DFT results

gas-phase reaction Ir(iPr-amd)(CO)2 + NH3 → Ir(NH2)(CO)2 + HiPr-amd, iPr-amd: N,N'-diisopropylacetamidinato by transition-state theory on PBE0-D3(BJ) (remark: not checked against measurements; the saddle lies below the separated products; the barrier from the reactants' complex may be much higher) → log10 of the rate per molecule in s⁻¹ at a co-reactant partial pressure of 100 Pa and 300 °C -2.6, log10 of the rate per molecule in s⁻¹ at a co-reactant partial pressure of 100 Pa and 400 °C -0.8
gas-phase reaction Ir(Me-amd)3 + H2O → Ir(OH)(Me-amd)2 + HMe-amd, Me-amd: N,N'-dimethylacetamidinato by transition-state theory on ωB97M(2)//PBE0-D3(BJ) (remark: not checked against measurements; the saddle lies below the separated products; the barrier from the reactants' complex may be much higher) → log10 of the rate per molecule in s⁻¹ at a co-reactant partial pressure of 100 Pa and 200 °C -5.3, log10 of the rate per molecule in s⁻¹ at a co-reactant partial pressure of 100 Pa and 300 °C -4.0, log10 of the rate per molecule in s⁻¹ at a co-reactant partial pressure of 100 Pa and 400 °C -3.1
the gas-phase reaction Ga(iPr-amd)3 + H2O → Ga(OH)(iPr-amd)2 + HiPr-amd, iPr-amd: N,N'-diisopropylacetamidinato by transition-state theory on PBE0-D3(BJ) (remark: not checked against measurements; the barrier from the reactants' complex may be much higher) → log10 of the rate per molecule in s⁻¹ at a co-reactant partial pressure of 100 Pa and 200 °C -1.4, log10 of the rate per molecule in s⁻¹ at a co-reactant partial pressure of 100 Pa and 300 °C -0.8, log10 of the rate per molecule in s⁻¹ at a co-reactant partial pressure of 100 Pa and 400 °C -0.4